| Compound | Symmetry | Case | Theory | Result |
|---|---|---|---|---|
| ordered CuIn0.5Al0.5O2 | R-3m | [0001] axis strained by +3%, remaining dimensions unchanged | PBEsol | energy relative to the unstrained structure 13.05 meV/atom |
| ordered Cs0.75Rb0.25F | Cmmm | +1.5% [100] uniaxial strain | PBE | lattice constant a 8.665 Å; b-axis lattice constant 12.04 Å; lattice constant c 4.232 Å; theoretical density 4.215 g/cm3; avg. NN distance rNN 2.986 Å; minimum first-shell distance around Rb 2.951 Å |